First-principles data

amorphous InGaZnO4 of low density (5.53 g/cm³), Ga atom (bonded to 4 O; 3.82 Å from the defect) at an O vacancy holding two H (charge 0; as two H on metals; the missing O was bonded to 1 In and 2 Ga; nearest metals Ga at 1.6 Å, In at 2.2 Å, Ga at 2.5 Å, Zn at 2.9 Å and Ga at 3.6 Å); HSE06 on r2SCAN geometries (remark: such values missed their lab check; a learned potential made the glass); nuclear quadrupole coupling constant C_Q of ⁷¹Ga -11.2 MHz